formula; symmetry; functional; theoretical smallest direct band-gap energy Eg,dir [eV]
monoclinic Ag2Ba3S4; C2/m, no. 12; hybrid DFT (HSE06); 2.64
monoclinic Bi2MgO4; C2/m, no. 12; hybrid DFT (HSE06); 3.77
rhombohedral AsO3Sc; R3m, no. 160; hybrid DFT (HSE06); 5.79
monoclinic CoNa4O3; Cc, no. 9; hybrid DFT (HSE06); 2.82